P segregated interstitially to the Σ9 (114)[1-10] STGB in bcc W, one P per 0.21 nm² of grain boundary, 0 K tensile test along the boundary normal without Poisson contraction, 34-site bicrystal, smallest width 4.5 Å, boundary separation 13 Å, strain referenced to the pristine bicrystal length, tensile positive by PBEsol => normal stress (at 0% strain) -14.9 GPa, normal stress (at 3% strain) -0.9 GPa, normal stress (at 6% strain) 10.6 GPa, normal stress (at 9% strain) 18.8 GPa, normal stress (at 12% strain) 26.2 GPa, normal stress (at 13.5% strain) 29.0 GPa
Σ9 (114)[1-10] symmetric tilt grain boundary in bcc Mo, loaded normal to the GB at 0 K, lateral dimensions fixed, 36-site bicrystal, minimum width 4.5 Å, GB spacing 14 Å, 450 eV cutoff, strain relative to the clean bicrystal length, tension positive by r2SCAN => normal stress (at 0% strain) 0.1 GPa, normal stress (at 3% strain) 9.8 GPa, normal stress (at 6% strain) 17.8 GPa, normal stress (at 9% strain) 23.9 GPa, normal stress (at 12% strain) 27.4 GPa
perfect crystal of fcc Cu, (113) planes pulled apart along their normal at 0 K, in-plane lattice constrained, no shear, smallest repeat cell with slip ruled out, positive for tension by RPBE => normal stress (at 0% strain) 0.0 GPa, normal stress (at 3% strain) 4.6 GPa, normal stress (at 6% strain) 8.2 GPa, normal stress (at 9% strain) 11.1 GPa, normal stress (at 12% strain) 13.3 GPa, normal stress (at 15% strain) 15.0 GPa